Calculated properties

Task: estimate the HSE06 ΔSCF on r2SCAN+rVV10 geometries result for an O atom (in H2IO3Si; bonded to 2 O) of the adsorbed product of the step O-SiH2I* + O3 → O-SiHI(OOOH)* (earlier: SiH2I2 binds at O-H and loses I as HI) on α-cristobalite SiO₂(101) slab with single (Q3) silanols at a coverage of 4.9 nm⁻² (adsorbed at a surface density of 0.61 × 10¹⁴ per cm²) (remark: its lab check passed, but had no case like this; the product may have lower forms; less sure, as electrons probably drifted into a level that the hole pulls down).
Answer: core-level O 1s binding energy (from the vacuum level of the adsorbate-free surface, calibrated to one measured line) 541.34 eV and core-level O 1s binding-energy shift (relative to the substrate's own line) 3.38 eV

Task: estimate the PBEsol ΔSCF on r2SCAN+rVV10 geometries result for a surface O atom (bonded to 2 Hf, and to O of the adsorbate; level with the adsorbate-free surface's top heavy atom) beside adsorbed atomic O on monoclinic HfO₂ with a fluorinated (001) face carrying bridging fluorine at an areal density of 7.6 nm⁻² (adsorbed at a surface density of 0.95 × 10¹⁴ per cm²) (remark: its lab check passed, but had no case like this; one of several forms of this termination; the surface is metastable, as it has a lower form; less sure, as electrons probably drifted into a level that the hole pulls down).
Answer: core-level O 1s binding energy (from the vacuum level of the adsorbate-free surface, calibrated to one measured line) 538.37 eV and core-level O 1s binding-energy shift (relative to the substrate's own line) 1.86 eV